DFT results

| Formula | System | Functional | Remark | Result |
|---|---|---|---|---|
| the gas-phase reaction WO2I2 + NH3 → WO2I(NH2) + HI | - | CCSD(T)//PBE0-D3(BJ) | not checked against measurements | ΔrH(298 K) 36.4 kJ mol⁻¹ |
| homogeneous gas-phase protolytic reaction between Ir(CH2CHCH2)(CO)3 and HCl producing IrCl(CO)3 and CH3CHCH2 | - | PW6B95-D3(BJ)//ωB97X-D3(BJ) | the same calculation in ωB97M-V missed its lab check on transition metals' reaction enthalpies | reaction enthalpy ΔH_r (298 K) -65.7 kJ mol⁻¹ |
| gas-phase reaction BH2OCH(CH2N(CH3)2)(CH3) → BH2OCHCH2N(CH3)2 + CH3 | - | ωB97M-V//PBE0-D3(BJ) | not checked against measurements | heat of reaction, ΔH, at 298 K 346.9 kJ mol⁻¹ |
| gas-phase reaction CHCCHO → CHCCO + H | - | r²SCAN-D4//PBE0-D3(BJ) | - | heat of reaction, ΔH, at 298 K 329.5 kJ mol⁻¹ |
| gas-phase reaction Al(CH3)3 + cyclo[OSiH2OSiH2OSiH2] → Al(OSiH2OSiH2OSiH2CH3)(CH3)2 | second reactant: a molecular model of a siloxane ring of three Si; surface modeled: silica | PW6B95-D3(BJ)//ωB97X-D3(BJ) | not checked against measurements; the new group bends back onto the metal, which a surface may not allow | reaction enthalpy ΔH_r (298 K) -123.4 kJ mol⁻¹ |
| gas-phase reaction TaH3Cp2 → TaH3Cp + Cp | - | PBE0-D3(BJ) | not checked against measurements | heat of reaction, ΔH, at 298 K 463.1 kJ mol⁻¹; ΔS_reaction (T = 298 K, P = 1 bar) 237 J/(mol K) |
| gas-phase reaction SiH3(NHiPr) → SiH2 + iPrNH2 | - | PBE0-D3(BJ) | not checked against measurements | ΔrH(298 K) 280.6 kJ mol⁻¹; entropy of reaction, ΔS_rxn (T = 298 K, P = 1 bar) 147 J/(mol K) |
| the gas-phase insertion SiH3N(CH3)2 + SiF2 → CH3N(CH3)SiH2SiHF2 | - | CCSD(T)//ωB97X-D3(BJ) | - | reaction enthalpy ΔH_r (298 K) -118.1 kJ mol⁻¹ |